| Compound | Space group | Functional | Remark | Excess enthalpy over a mechanical mixture of P3m1 GaAlP2 and P3m1 InAlP2 [meV/atom] |
|---|---|---|---|---|
| In2GaAl3P6 | #157 | PBE+D3(BJ) | doubtful: it includes the strain energy of another functional's geometry | -4.954 |